Calculated properties

compound, space group, case, theory, vacuum work function [eV]
Sr2LaTe3, -, "slab model of the (11-20) surface, ~9 Å slab cut parallel to {110} of the cubic parent structure, with Ca occupying the outermost Sr sites", DFT (PBEsol), 3.12
BaSr2CaSb2O, I4mm, "(100) surface, 12.3 Å film", DFT (PBEsol), 2.87